Simulation summary

When a two-dimensional (2D) nanosheet of CoSb2F12 [P-1] (2 monolayers) is calculated with r²SCAN+rVV10, the max. atomic spin moment ms is 2.711 Bohr magnetons.
When the (1 1 0) Rb2VF2Cl4 surface [C2/m] (film 16.8 angstroms in thickness) is calculated with LDA+U, the max. atomic spin moment ms is 1.015 Bohr magnetons.
We ran HSE06+D3(BJ) on VSn3S4Se4 [P2/m] and found that its max. atomic spin moment ms is 1.382 Bohr magnetons.
When CaMnGe2O7 [C2] is calculated with mTASK, the max. atomic spin moment ms is 3.182 Bohr magnetons.
We ran HSEsol on the (1 0 1) FeNi5 surface [P4/mmm] (film 11.9 angstroms in thickness) and found that its max. atomic spin moment ms is 3.330 Bohr magnetons.
When BaInVF6 [P3m1] is calculated with WC, the max. atomic spin moment ms is 1.788 Bohr magnetons.
When GdVO4 [I41/amd] is calculated with DFT-PBEsol, the max. atomic spin moment ms is 6.784 Bohr magnetons.
We ran DFT-PBEsol on a Re dopant on a Ta site in TaNbO5 [Cc] (site fraction 1/4) (remark: doubtful: two programs disagree under PBEsol) and found that its max. atomic spin moment ms is 0.825 Bohr magnetons.
We ran LDA+U on the (1 0 0) Rb2CuCl2Br2 surface [Cmce] (film 8.1 angstroms in thickness) and found that its max. atomic spin moment ms is 0.475 Bohr magnetons.
When Na2MoF6 [P-31m] is calculated with r²SCAN+D3(BJ)-ATM, the max. atomic spin moment ms is 1.290 Bohr magnetons.
We ran DFT-PBEsol on ordered Ba0.25Ca0.75RuO3 [Pm] (remark: doubtful) and found that its max. atomic spin moment ms is 1.121 Bohr magnetons.
We ran DFT-HSE06 on the (1 1 0) ScCrO4 surface [I41/amd] (film 9.5 angstroms in thickness) and found that its max. atomic spin moment ms is 1.585 Bohr magnetons.
When Na2ZnFeF6 [Amm2] is calculated with DFT-r2SCAN, the max. atomic spin moment ms is 3.702 Bohr magnetons.
We ran TASK on Li2CrO2F [P-3m1] (remark: not the ground state) and found that its max. atomic spin moment ms is 3.073 Bohr magnetons.
When Na15PbLi16S16 [I4mm] is calculated with vdW-DF2, the max. atomic spin moment ms is 0.431 Bohr magnetons.
We ran DFT-PBEsol on the (0 1 0) CeCrS3 surface [Pnma] (film 7.4 angstroms in thickness) and found that its max. atomic spin moment ms is 2.720 Bohr magnetons, its electronic DOS in a window of about ±0.2 eV centered on the Fermi energy is 1.516 states/eV per atom and its spin polarization near the Fermi level is 75.92 %.